Calculated properties

carbon-doped HfO2 in the polar Pca2_1 phase, C on 3.12% of cation sites (stress-free, one quasi-random Hf31CO64 cell, single domain, axis 1 the long one and 3 along the polarization as counted from fluorite) was studied in DFT-r2SCAN (remark: not checked against measurements), where its stiffness matrix element C44 equals 88 GPa, its stiffness matrix element C55 equals 85 GPa and its stiffness matrix element C66 equals 123 GPa.
the gas-phase reaction cyclo[CH2CH2CH2CHCH] → CpH + H2 was studied in transition-state theory on r2SCAN-D4//PBE0-D3(BJ) with Lindemann falloff (remark: the same calculation in ωB97M-V missed its lab check on main-group rates), where its common logarithm of the gas-phase rate coefficient in s⁻¹ at 300 °C, N2 pressure 100 Pa equals -7.2.
Within HSE06 (relaxed in HSE06), the Cl_O defect in a-In-Ga-O (In/Ga = 1/1) (mean over sites, Fermi level at the conduction band minimum, against ½Cl2 and ½O2) (remark: a learned potential made the glass; not checked against measurements) is found to have a formation energy in charge state +1 of 2.19 eV.
Pb-doped anatase TiO2 with 1 Pb substituting for Ti and 1 oxygen vacancy per 8 formula units (lowest arrangement found, stress-free, space group Cm, the ideal anatase cell's axes a ≤ b) was studied in DFT-PBEsol (remark: the same calculation in PBEsol on the r2SCAN+rVV10 structure missed its lab check; the anatase cell is partly reconstructed), where its ion-clamped dielectric constant in the a direction equals 6.34, its ion-clamped dielectric constant along b equals 5.63 and its high-frequency relative permittivity parallel to the c axis equals 5.79.
gaseous SiH2(OMe)⁺ (singlet, cation of: dihydrido(methoxo)silicon) was studied in ωB97X-D3(BJ), where its zero-point energy correction equals 1.615 eV, its lowest harmonic vibrational frequency equals 119 cm^-1 and its max. harmonic vib. freq. equals 3220 cm^-1.
gaseous Ti(OtBu)2 (name: bis(tert-butoxo)titanium) was studied in ωB97M-V without VV10//ωB97X-D3(BJ), where its electric dipole moment equals 0.21 D.
Within ωB97M-V//r2SCAN+rVV10, a neutral Ge atom on Si's site in Br-covered Si(001)-2×1 (2.36 nm² cell) (remark: r2SCAN+rVV10 missed its lab check) is found to have an E_seg, 9th → 6th layer (negative if favorable) of 0.00 eV.
An N atom (bonded to 2 C and Al) of intact adsorbed Al(NMe2)3 on clean NiAl(110) (coverage 1.08 per nm²) was studied in r2SCAN ΔSCF on r2SCAN+rVV10 geometries (remark: not checked against measurements), where its initial-state part of the N 1s shift (relative to N bonded to 2 C and Al in gaseous Al(NMe2)3, after adding the adsorbate-free surface's work function) equals 0.54 eV.
a wurtzite AlN(0001) capacitor with short-circuited Pt(111) electrodes (12 cation planes thick, fcc Pt strained to fit the film, abrupt single-domain model, at the interface that the polarization points toward) was studied in r2SCAN+rVV10 (remark: not checked against measurements; an electrode reconstructed), where its d(outermost film cations–first electrode plane) equals 2.38 angstrom, its Δz_buckling (first electrode layer) equals 0.09 angstrom, its areal charge density σ of the nearer electrode half from Bader analysis equals -6.80 e/nm², its mean Bader charge on the outermost nitrogen atoms of the film equals -2.36 e and its maximum N–cation rumpling at the film's termination (positive for N outward) equals -0.58 angstrom.
the gas-phase dissociative electron attachment e⁻ + Al(SiMe3)Cl → Al(SiMe3) + Cl⁻ was studied in B2GP-PLYP-D3(BJ)//ωB97X-D3(BJ) (remark: not checked against measurements), where its reaction threshold energy from thermochemistry at 0 K equals 0.52 eV.
Within ωB97X-D3(BJ), the gas-phase oxidative addition Ru(C6H6) + HI → RuH(C6H6)I is found to have a length of the iodine–hydrogen bond that reacts in the second reactant of 1.61 angstrom, a Mayer bond order in reactant 2 of the I–H bond involved in the reaction of 0.99 and an I Hirshfeld charge (reactant 2) of -0.06 e.
P(OEt)3 adsorbed on bare Cu(111) (coverage 0.67 per nm², intact) was studied in vdW-DF2, where its shortest interfacial P-Cu bond, adsorbate P to substrate Cu equals 2.37 angstrom.
The reaction GeH2(g) + Cl* → GeH2Cl* (insertion in a surface bond) at a surface Ge atom on (2×1) phase of Cl-covered Ge(001) (2.56 nm² cell) was studied in RPBE//r2SCAN+rVV10 (remark: not checked against measurements; a barrierless path may exist; a lower path may exist), where its forward reaction barrier from the adsorbed state equals 0.02 eV, its TS energy vs. separated reactants equals 0.11 eV, its E_a,rev equals 1.71 eV and its energetic span of the reaction path (largest rise from any state to a later one) equals 0.11 eV.
H2O on clean diamond(100) with an (2×1) reconstruction of unbuckled dimers (coverage 0.99 per nm², reacted: split into OH (on C) and H (on C), 1 O-H bond opened) was studied in rev-vdW-DF2//r2SCAN+rVV10 (remark: the same calculation in r2SCAN+rVV10 missed its lab check; other products may be lower), where its reactive adsorption energy from the gas (negative if exothermic) equals -3.09 eV.
the reaction HiPr-amd* → iPr-amd* + H* on Ni/Si-terminated NiSi(111) (HiPr-amd: N,N'-diisopropylacetamidine, iPr-amd: N,N'-diisopropylacetamidinate) was studied in r2SCAN+rVV10//rev-vdW-DF2 (remark: not checked against measurements), where its energy of reaction with all species adsorbed separately equals -0.43 eV.
Within TASK, an O dangling bond (one Al back-bond) near the a-Al2O3/1L-MoS2 interface (0.3 Å into the amorphous Al2O3 from interface 2) (remark: one site in one model; shallow levels aren't counted; a nearby site is lower; a lower state of another sort isn't counted; includes a wider rearrangement of the stack) is found to have a charge state of lowest formation energy for E_F at the MoS2 monolayer VBM of 1 e and a most stable charge state for E_F at the CBM of single-layer MoS2 of -1 e.